Compound & Symmetry & Method & Width of the photon-energy range with hyperbolic dispersion [eV] \\
\hline
WNi$_6$Zn & P4/mmm & r²SCAN & 0.00 \\
Ni$_{31}$Si$_{12}$ & P321 & r²SCAN & 0.00 \\
CdIn5Ga4 & P4/mmm & r²SCAN & 0.00 \\
NiPt$_2$ & I4/mmm & r²SCAN & 0.00 \\
Co5Al & Cmmm & r²SCAN & 0.00 \\
Pd$_8$Ge & I4/mmm & r²SCAN & 0.00 \\
Mg$_2$Pt$_6$B & P4/mmm & r²SCAN & 0.00 \\
Pt$_2$B & P6$_3$/mmc & r²SCAN & 0.00 \\
Y$_2$ZnS & Cmcm & r²SCAN & 0.00 \\
Co2Ni7 & P-31m & r²SCAN & 0.00 \\
Ni$_3$Te$_2$ & P2$_1$/m & r²SCAN & 0.00 \\
LaPd$_4$Al$_6$ & P$\bar{6}$m2 & r²SCAN & 0.00 \\
BaPd$_2$Sb$_2$ & P4/nmm & r²SCAN & 0.00 \\
HfNi4P2 & P42/mnm & r²SCAN & 0.00 \\
Cu$_6$Ag & Immm & r²SCAN & 0.00 \\
Ta$_7$Mo & C2/m & r²SCAN & 0.00 \\